1. missing oxygen atom in amorphous In-Ga oxide with an In-to-Ga atomic ratio of 1:2, N = 180 atoms, sample 6: DD-PBE0 + transition-state theory with r2SCAN prefactors (remark: a learned potential made the glass; not checked against measurements; corrected for the glass's own relaxation) diffusion activation energy of the defect (charge state +2, 100–400 °C) 1.61 eV, log10 of the diffusion prefactor in cm²/s (charge +2, 100 to 400 °C) -0.7
2. hydrogen interstitial defect in a-In-Zn-O, In/Zn = 5/1, N = 174 atoms, sample 1: HSE06 (relaxed in HSE06) + transition-state theory with r2SCAN prefactors (remark: a learned potential made the glass; the activation energy is too high, to judge by measurements) diffusion activation energy of the defect (charge state +1, 100–400 °C) 1.08 eV, log10 of the diffusion prefactor in cm²/s (charge +1, 100 to 400 °C) -2.4
3. interstitial H in amorphous InGaZnO4 of low density (5.24 g/cm³), 168-atom sample no. 2: DD-PBE0 + transition-state theory with r2SCAN prefactors (remark: a learned potential made the glass; the activation energy is too high, to judge by measurements) diffusion activation energy of the defect (charge state +1, 100–400 °C) 0.99 eV, log10 of the diffusion prefactor in cm²/s (charge +1, 100 to 400 °C) -2.7
4. H_i in amorphous Ga$_2$O$_3$, N = 180 atoms, sample 8: DD-PBE0 + transition-state theory with r2SCAN prefactors (remark: a learned potential made the glass; the activation energy is too high, to judge by measurements) diffusion activation energy of the defect (charge state +1, 100–400 °C) 1.28 eV, log10 of the diffusion prefactor in cm²/s (charge +1, 100 to 400 °C) -1.9